Q: What does MACE-MPA-0 (machine-learned potential) give for ScMnRuGe2 (I-4m2, tetragonal)?
A: The lowest optical phonon at the zone centre (negative if imaginary) is 96.82 cm⁻¹.